{"formula": "the reaction Rh(hfac)(CO)2* → Rh(CO)2* + hfac* on Rh(111) precovered with 15.9 Zn per nm²", "case": "1.57 nm² cell, hfac: hexafluoroacetylacetonate", "xc": "RPBE//rev-vdW-DF2", "apparent activation barrier, referenced to the gas-phase reactant [eV]": 1.83, "TS energy shift, covered minus clean surface, gas-referenced [eV]": 1.35}
{"formula": "the reaction SiH2I2* → SiH2I* + I* on Ni/Si-terminated NiSi(111) precovered with 2.6 PF3 per nm²", "case": "1.16 nm² cell", "xc": "r²SCAN+rVV10//rev-vdW-DF2", "remark": "the same calculation in rev-vdW-DF2 missed its lab check on clean surfaces' barriers; the layer rearranges into a higher form than its reference, and a lower one may exist; any barrier to entering the layer is left out", "apparent activation barrier, referenced to the gas-phase reactant [eV]": 0.14}
{"formula": "reaction CH3CH(CH3)OH* → CH3CH(CH3)O* + H* on Ru(0001) precovered with 1.3 DMBD per nm²", "case": "1.59 nm² cell, dmbd: 2,3-dimethylbutadiene", "xc": "rev-vdW-DF2", "remark": "this method missed its lab check on clean surfaces' barriers; any barrier to entering the layer is left out", "apparent activation barrier, referenced to the gas-phase reactant [eV]": -0.25}
{"formula": "step Ir(acac)3* → Ir(CH3C(O)CC(CH3)O)(acac)2* + H* on the (111) face of iridium precovered by 3.7 CO adsorbates per nm²", "case": "1.61 nm² cell, acac: acetylacetonate", "xc": "optB88-vdW//rev-vdW-DF2", "remark": "the same calculation in rev-vdW-DF2 missed its lab check on clean surfaces' barriers; any barrier to entering the layer is left out", "apparent activation barrier, referenced to the gas-phase reactant [eV]": -1.04}
{"formula": "the reaction SiH2I2* → SiH2I* + I* on Si-terminated CoSi2(111) precovered with 1.8 PF3 per nm²", "case": "1.12 nm² cell", "xc": "RPBE//rev-vdW-DF2", "remark": "any barrier to entering the layer is left out", "apparent activation barrier, referenced to the gas-phase reactant [eV]": 0.90}
{"formula": "the reaction (CH3)3CNH2* → (CH3)3CNH* + H* on Mo(110) precovered with 2.3 (Cp) per nm²", "case": "1.75 nm² cell", "xc": "r²SCAN+rVV10//rev-vdW-DF2", "remark": "the same calculation in rev-vdW-DF2 missed its lab check on clean surfaces' barriers; any barrier to entering the layer is left out", "apparent activation barrier, referenced to the gas-phase reactant [eV]": -0.41}
{"formula": "decomposition of AlI3* to AlI2* + I* over Al/Ni-terminated NiAl(110) in the presence of coadsorbed CO (8.5 nm⁻²)", "case": "0.94 nm² cell", "xc": "RPBE//rev-vdW-DF2", "remark": "any barrier to entering the layer is left out", "apparent activation barrier, referenced to the gas-phase reactant [eV]": 2.00}
{"formula": "reaction Ru(chd)(CO)3* → Ru(chd)(CO)2* + CO* on Al-terminated RuAl(100) precovered with 1.2 chd per nm²", "case": "1.61 nm² cell, chd: 1,3-cyclohexadiene", "xc": "RPBE//rev-vdW-DF2", "remark": "the saddle has no imaginary mode on a rigid slab; any barrier to entering the layer is left out; DFT didn't follow the whole path", "apparent activation barrier, referenced to the gas-phase reactant [eV]": 1.72}